Computed values

Bi2 La1 in C2/m; r2SCAN+rVV10; volumetric mass density: 9.62 g cm⁻³; formation energy with respect to competing phases: -18 meV atom⁻¹; crystal binding energy relative to isolated atoms: 4.00 eV/atom; density of states at the Fermi level: 0.39 per eV per atom
NiMn2MoO6 in R3; r2SCAN+U; volumetric mass density: 5.44 g cm⁻³
SrLaFeTiO6 in F-43m; r2SCAN+U; volumetric mass density: 5.87 g cm⁻³; formation energy with respect to competing phases: 43 meV atom⁻¹
ordered Cs1.75Na1.25Se in F-43m; DFT (PBE); volumetric mass density: 2.24 g cm⁻³; formation energy with respect to competing phases: 148 meV atom⁻¹; crystal binding energy relative to isolated atoms: 1.99 eV/atom
Cr1 F6 Li1 Mg1 in P42nm; r2SCAN+U; volumetric mass density: 3.44 g cm⁻³; formation energy with respect to competing phases: -20 meV atom⁻¹
H1 Mg1 O4 P1 in P21; r2SCAN meta-GGA; volumetric mass density: 2.91 g cm⁻³; formation energy with respect to competing phases: 58 meV atom⁻¹; crystal binding energy relative to isolated atoms: 5.04 eV/atom
W2O3Cl4 in Pnnm; r2SCAN+rVV10; volumetric mass density: 5.14 g cm⁻³; formation energy with respect to competing phases: 26 meV atom⁻¹; crystal binding energy relative to isolated atoms: 5.06 eV/atom; density of states at the Fermi level: 0.21 per eV per atom
CrSi2-type WAl2 in P6222; DFT (PBE); volumetric mass density: 8.51 g cm⁻³; formation energy with respect to competing phases: 129 meV atom⁻¹; crystal binding energy relative to isolated atoms: 5.11 eV/atom; density of states at the Fermi level: 0.79 per eV per atom
B2 Ni3 Zn1 in C2/m; r2SCAN meta-GGA; volumetric mass density: 7.93 g cm⁻³; formation energy with respect to competing phases: -28 meV atom⁻¹; crystal binding energy relative to isolated atoms: 4.93 eV/atom; density of states at the Fermi level: 0.31 per eV per atom
Be2 La1 Pt3 in P6/mmm; r2SCAN meta-GGA; volumetric mass density: 13.07 g cm⁻³; formation energy with respect to competing phases: -33 meV atom⁻¹; density of states at the Fermi level: 0.30 per eV per atom
tetragonal CuI; r2SCAN+D3; volumetric mass density: 6.06 g cm⁻³; formation energy with respect to competing phases: 14 meV atom⁻¹ [experiment: CuI (F-43m): density 5.62 g/cm³ (288 to 298 K)]
S3 Sn1 Zr1 in Pnma; DFT (PBE); volumetric mass density: 3.99 g cm⁻³; formation energy with respect to competing phases: -12 meV atom⁻¹; crystal binding energy relative to isolated atoms: 4.84 eV/atom [experiment: density 4.302 g/cm³ (orthorhombic, calculated from X-ray cell)]
Au1 I3 Pb1 in C2/m; r2SCAN meta-GGA; volumetric mass density: 6.38 g cm⁻³; formation energy with respect to competing phases: 56 meV atom⁻¹; crystal binding energy relative to isolated atoms: 2.44 eV/atom
Ag2 Sn1 Te5 Y2 in R3m, spin-restricted; r2SCAN meta-GGA; volumetric mass density: 5.92 g cm⁻³; crystal binding energy relative to isolated atoms: 3.76 eV/atom
Al2 C2 Gd1 in P-3m1; r2SCAN meta-GGA; volumetric mass density: 6.00 g cm⁻³; formation energy with respect to competing phases: 9 meV atom⁻¹; crystal binding energy relative to isolated atoms: 5.68 eV/atom; density of states at the Fermi level: 0.22 per eV per atom
Y3RhAl5 in R-3m; r2SCAN meta-GGA; volumetric mass density: 4.78 g cm⁻³; formation energy with respect to competing phases: 12 meV atom⁻¹; crystal binding energy relative to isolated atoms: 4.68 eV/atom; density of states at the Fermi level: 0.53 per eV per atom
H1 I3 Mo3 S1 in C2/m; r2SCAN meta-GGA; volumetric mass density: 6.04 g cm⁻³; formation energy with respect to competing phases: 66 meV atom⁻¹; crystal binding energy relative to isolated atoms: 3.66 eV/atom
Ga1 I3 Y3 in P-31m; r2SCAN meta-GGA; volumetric mass density: 4.77 g cm⁻³; formation energy with respect to competing phases: 55 meV atom⁻¹; crystal binding energy relative to isolated atoms: 3.88 eV/atom; density of states at the Fermi level: 0.15 per eV per atom
Ca1 Cs2 F5 Rb1 in Pmm2; r2SCAN meta-GGA; volumetric mass density: 4.03 g cm⁻³; formation energy with respect to competing phases: 22 meV atom⁻¹; crystal binding energy relative to isolated atoms: 4.29 eV/atom
ScInTe3 in Fddd; r2SCAN+rVV10; volumetric mass density: 5.74 g cm⁻³; formation energy with respect to competing phases: 74 meV atom⁻¹; crystal binding energy relative to isolated atoms: 3.73 eV/atom
Sc2OCl in P-3m1; HSE06+D3; volumetric mass density: 3.72 g cm⁻³
Bi2 S3 in Pnma; DFT (PBEsol); volumetric mass density: 7.34 g cm⁻³ [experiment: density 6.8 g/cm³ (bismuthinite, specific gravity of mineral)]
ordered Hg0.25Cd0.75 in R-3m; r2SCAN meta-GGA; volumetric mass density: 9.82 g cm⁻³; crystal binding energy relative to isolated atoms: 0.89 eV/atom; density of states at the Fermi level: 0.33 per eV per atom
C1 Ca1 O3 in P-1; r2SCAN meta-GGA; volumetric mass density: 2.77 g cm⁻³; formation energy with respect to competing phases: 7 meV atom⁻¹; crystal binding energy relative to isolated atoms: 6.07 eV/atom [experiment: C1 Ca1 O3 (R-3c): cohesive energy 2850 kJ/mol (standard enthalpy of atomisation); C1 Ca1 O3 (calcite, R-3c): density 2.71 g/cm³ (at STP)]
Co1 Li4 Mn3 O8 in C2/m; r2SCAN+U; volumetric mass density: 4.33 g cm⁻³; formation energy with respect to competing phases: 43 meV atom⁻¹
Cs2Cd3Se4 in Ibam; r2SCAN+rVV10; volumetric mass density: 5.31 g cm⁻³; formation energy with respect to competing phases: -49 meV atom⁻¹; crystal binding energy relative to isolated atoms: 2.87 eV/atom
monoclinic CaC2-II; r2SCAN meta-GGA; volumetric mass density: 2.18 g cm⁻³; formation energy with respect to competing phases: 93 meV atom⁻¹ [experiment: density 2.17 g/cm³ (II, X-ray density)]
Pd2 Sr1 Tl1 in R-3m, spin-restricted; r2SCAN meta-GGA; volumetric mass density: 8.63 g cm⁻³; crystal binding energy relative to isolated atoms: 3.55 eV/atom; density of states at the Fermi level: 0.45 per eV per atom
F6 Pb2 Rb1 Tl1 in Pmc21; r2SCAN+rVV10; volumetric mass density: 7.13 g cm⁻³; formation energy with respect to competing phases: 17 meV atom⁻¹; crystal binding energy relative to isolated atoms: 3.97 eV/atom
La1 Pt1 Te1 in Pnma; DFT (PBE); volumetric mass density: 8.74 g cm⁻³; formation energy with respect to competing phases: 248 meV atom⁻¹; crystal binding energy relative to isolated atoms: 5.13 eV/atom; density of states at the Fermi level: 0.10 per eV per atom
ZrNb3 in Fm-3m; r2SCAN meta-GGA; volumetric mass density: 8.07 g cm⁻³; formation energy with respect to competing phases: 94 meV atom⁻¹; crystal binding energy relative to isolated atoms: 6.15 eV/atom; density of states at the Fermi level: 1.74 per eV per atom
Ni12 Si7 in R-3m; DFT (PBE); volumetric mass density: 6.35 g cm⁻³; formation energy with respect to competing phases: 247 meV atom⁻¹; crystal binding energy relative to isolated atoms: 4.97 eV/atom; density of states at the Fermi level: 0.32 per eV per atom